We ran r2SCAN meta-GGA on Ti on Si's site at the threading edge (a-type) dislocation in SiC (space group P63mc) (4H polytype, Burgers vector 1/3⟨11-20⟩, line along [0001], glide plane (1-100), lowest core structure found, one defect per 10.1 Å of line) (remark: this method missed its lab check in Si; may not be converged with the cell's size; a better reconstructed core would probably bind less) and found that its binding energy to the dislocation (positive if they attract, charge 0) is 2.56 eV.
When sulfur replacing silicon at the Shockley partial of 90° character in silicon (Si) (space group Fd-3m) (Burgers vector 1/6⟨112⟩, line along ⟨110⟩, glide plane (111), core structure: glide set, with the double-period reconstruction, one defect per 15.4 Å of line) is calculated with HSE06 on r2SCAN geometries (remark: the same calculation in r2SCAN missed its lab check), the binding energy to the dislocation (positive if they attract, Fermi level at mid-gap, charge 0 at the core and +1 in the bulk) is 1.29 eV and the binding energy to the dislocation (positive if they attract, charge 0) is 1.64 eV.
We ran r2SCAN meta-GGA on Au substituting for Ga at the As core of a 30° Shockley partial in gallium(III) arsenide (GaAs) (space group F-43m) (Burgers vector 1/6⟨112⟩, line along ⟨110⟩, glide plane (111), core structure: glide set, with its core atoms paired along the line, one defect per 16.0 Å of line) (remark: this method missed its lab check in Si) and found that its binding energy to the dislocation (positive if they attract, charge 0) is 1.24 eV.